DFT results

Q: What does HSE06 give for AmRbO2F2 [R-3m, rhombohedral] (+2.25% biaxial strain in the (11-20) plane)?
A: The net spin moment is 0.67 μ_B/atom.

Q: What does vdW-DF-cx give for the V-Hg compound VHg [Pm-3m, cubic] (remark: not the ground state)?
A: The net spin moment is 1.08 μ_B/atom.

Task: estimate the PBEsol+U result for trirutile Ta2NiO6.
Answer: net spin moment 0.22 μ_B/atom

Task: estimate the PBEsol result for GdMoO4 [I41/amd].
Answer: net spin moment 1.01 μ_B/atom